DFT results

crystal, system, method, remark, result
single Cs adatom on a free-standing h-BN monolayer containing a single N vacancy, at the highest point of the minimum-energy path through the sheet, r2SCAN+rVV10, -, out-of-plane position relative to the sheet centre plane -0.17 Å; net atomic charge of Cs from Bader analysis 0.79 e; Hirshfeld moment on Cs 0.23 Bohr magnetons; net spin magnetization 2 Bohr magnetons; nearest-neighbor Cs–B distance 2.41 Å; nearest-neighbor Cs–N distance 2.43 Å
one Ti atom on a free-standing octahedral (1T) PtS2 monolayer missing one S atom from its upper face, at the highest point of the minimum-energy path through the sheet, r2SCAN+rVV10, the top is a crossing of two electronic states, out-of-plane position relative to the sheet centre plane -1.95 Å; net atomic charge of Ti from Bader analysis 1.49 e; nearest-neighbor Ti–S distance 2.26 Å; nearest-neighbor Ti–Pt distance 2.74 Å; energy required to deform the sheet 1.66 eV
K single atom on defective free-standing 1H-MoS2 monolayer with a four-atom vacancy (1 Mo + 3 neighbouring S) cut from the upper side, at the highest point of the minimum-energy path through the sheet, r2SCAN+rVV10, -, out-of-plane position relative to the sheet centre plane -0.41 Å; net atomic charge of K from Bader analysis 0.72 e; Hirshfeld moment on K 0.02 Bohr magnetons; net spin magnetization 1 Bohr magnetons; nearest-neighbor K–S distance 2.74 Å; nearest-neighbor K–Mo distance 3.17 Å
one Ar atom on free-standing monolayer 1H-WS2 with one S vacancy in the upper face, in its physisorption well on the upper side, r2SCAN+rVV10, -, height above the sheet's mid-plane 4.07 Å; distance to the centre of the defect measured parallel to the sheet 0.03 Å; net atomic charge of Ar from Bader analysis -0.01 e; shortest guest–sheet Ar–W distance 4.41 Å; shortest guest–sheet Ar–S distance 3.91 Å; maximum atomic displacement in the sheet 0.01 Å
Pt single atom on defective free-standing 1H-MoSe2 monolayer with a four-atom vacancy (1 Mo + 3 neighbouring Se) cut from the upper side, "in its adsorbed configuration, reached from the upper face", r2SCAN+rVV10, this method missed its lab check, out-of-plane position relative to the sheet centre plane -0.41 Å
one Si atom on free-standing monolayer h-BN with a single N vacancy, "the relaxed defect's two sides differ, and one is called the upper, where it lands from below", r2SCAN+rVV10, -, height above the sheet's mid-plane -1.38 Å; net atomic charge of Si from Bader analysis 1.51 e; magnetic moment in the PAW sphere of Si 0.28 μB; shortest guest–sheet Si–B distance 1.95 Å; maximum atomic displacement in the sheet 1.08 Å; total magnetic moment μ_tot (spin contribution) 1 Bohr magnetons
Ni single atom on defective free-standing 1H-WS2 monolayer with a four-atom vacancy (1 W + 3 neighbouring S) cut from the upper side, "adsorption geometry, approach from the underside", r2SCAN+rVV10, this method missed its lab check, out-of-plane position relative to the sheet centre plane -0.41 Å
one Ir atom on free-standing monolayer 1H-WSe2 with a vacancy of one W and three of its Se neighbours (cut from the upper face), where it lands from above, r2SCAN+rVV10, this method missed its lab check, out-of-plane position relative to the sheet centre plane -0.03 Å